Calculated properties

Ga<sub>2</sub>Co<sub>3</sub>Mn (space group Cmmm) by r2SCAN meta-GGA => average Mn Bader charge 0.55 e, average Co Bader charge -0.34 e, average Ga Bader charge 0.24 e
Tl<sub>3</sub>Rb<sub>2</sub>CsCl<sub>6</sub> (space group C2/m) by r2SCAN+rVV10 => average Cs Bader charge 0.85 e, average Rb Bader charge 0.85 e, average Tl Bader charge 0.73 e, average Cl Bader charge -0.79 e
Al<sub>4</sub>Co<sub>2</sub>Zn<sub>3</sub>O<sub>12</sub> (space group C2/m) by r2SCAN+U => electron occupation of the 2p subshell per oxygen atom 5.2, DOS-weighted average of E − E<sub>VBM</sub> over occupied O 2p states -3.00 eV
Ag<sub>2</sub>TeSe<sub>2</sub>S (space group Cc) by r2SCAN+rVV10 => elastic stiffness constant C<sub>46</sub> -2.4 GPa
SnIn<sub>2</sub>Zn<sub>2</sub> (space group P2/m) by r2SCAN meta-GGA => imaginary dielectric function ε<sub>2</sub> (interband only) at 3 eV 6.2, imaginary dielectric function ε<sub>2</sub> (interband only) at 5 eV 1.5
AlIr<sub>2</sub>Sr<sub>2</sub> (space group C2/c) by r2SCAN meta-GGA => average interband dielectric loss factor ε″ over the 800–2500 nm band 21
PaAg<sub>2</sub>Rb<sub>2</sub>Te<sub>4</sub> (space group C2/m) by HSE06 hybrid DFT => computed band gap 1.3 eV
MnPt9In2 (space group P4/mmm) by r2SCAN meta-GGA => electron occupation of the 3d subshell per manganese atom 5.5, normalized first moment of the occupied Mn 3d projected density of states about E<sub>F</sub> -2.82 eV, electron occupation of the 5d subshell per platinum atom 9.0, normalized first moment of the occupied Pt 5d projected density of states about E<sub>F</sub> -3.25 eV, electron occupation of the 5s subshell per indium atom 1.2, normalized first moment of the occupied In 5s projected density of states about E<sub>F</sub> -6.48 eV
AuRu<sub>2</sub>La<sub>3</sub> (space group P4/mmm) by r2SCAN meta-GGA => bulk elastic modulus 84 GPa
Ho<sub>2</sub>CaS<sub>4</sub> (space group Pnma) by r2SCAN meta-GGA => energy separation between the two highest valence bands 0.10 eV
GaAuPdMg (space group F-43m) by r2SCAN meta-GGA => electronic DOS at the Fermi energy 0.29 per eV per atom
Sn<sub>2</sub>SrGeBr<sub>8</sub> (space group P2/m) by r2SCAN+rVV10 => ΔH<sub>f</sub> -1.1 eV atom⁻¹